According to r2SCAN, a Si vacancy near the interface of SiO2 on the polar faces of 4H-SiC (model 3) (3.2 Å into the 4H-SiC from interface 1, the Si face, (0001), of 4H-SiC against SiO2, at a site bonded to 4 C) (remark: one site in one model; the same calculation in HSE06 missed its lab check) has a defect effective U parameter centered on charge state -2 of 0.85 eV and a defect effective U parameter centered on charge state -3 of 0.51 eV.